CoPdCu (P-3m1), (0001) biaxial strain, ε = -0.75% by GGA-PBEsol (remark: doubtful) -> out-of-plane strain normal to (0001) 0.586 %
Zr3CN (R3c), +3% biaxial strain in the (0001) plane by GGA-PBEsol -> out-of-plane strain normal to (0001) -1.903 %
TiW2NbS8 (P3m1), (0001) biaxial strain, ε = +1% by PBE+D3(BJ) -> out-of-plane strain normal to (0001) -0.327 %
Mo2STe3 (P-3m1), (0001) biaxial strain, ε = -1.5% by rev-vdW-DF2 -> out-of-plane strain normal to (0001) 0.693 %